Compound  Symmetry  System  Theory  Result
Si3C  Pmn21, No. 31  biaxially strained by -1.5% in the (100) plane  MS-B86bl  density of states within about 0.2 eV of the Fermi energy 0.051 states/eV per atom; total energy per atom referenced to zero strain 7.410 meV atom⁻¹; average in-plane stress (σxx + σyy)/2 (tensile > 0) -5.342 GPa
Mg3Ca  Pm-3m, No. 221  -  HSE06  density of states within about 0.2 eV of the Fermi energy 0.517 states/eV per atom; mean Fermi velocity ⟨vF⟩ 8.349 10⁵ m/s
Pt3Ag2Cu  P-3m1, No. 164  uniaxial strain ε = -2% along [11-20]  OFR2  density of states within about 0.2 eV of the Fermi energy 0.416 states/eV per atom
NbPtAg4  F-43m, No. 216  using the NbPtCu4 cell parameters  r²SCAN  density of states within about 0.2 eV of the Fermi energy 0.544 states/eV per atom
Cr2Mn3Al  P4/mmm  +1.5% biaxial strain in the (001) plane  HSEsol  density of states within about 0.2 eV of the Fermi energy 0.194 states/eV per atom; total energy per atom referenced to zero strain 9.431 meV atom⁻¹; average in-plane stress (σxx + σyy)/2 (tensile > 0) 9.202 GPa
Mg2ZnSi  Amm2, No. 38  -  r²SCAN+D3(BJ)  density of states within about 0.2 eV of the Fermi energy 0.261 states/eV per atom; mean Fermi velocity ⟨vF⟩ 9.180 10⁵ m/s; direction-averaged Drude plasma frequency 5.834 eV; orientation-averaged ρλ product 14.71 10⁻¹⁶ Ω m²
Ni2CuZn5  I4/mmm, No. 139  -  r²SCAN+rVV10  density of states within about 0.2 eV of the Fermi energy 0.382 states/eV per atom
Ra2YMoO6  Fm-3m, No. 225  -  r²SCAN  density of states within about 0.2 eV of the Fermi energy 0.393 states/eV per atom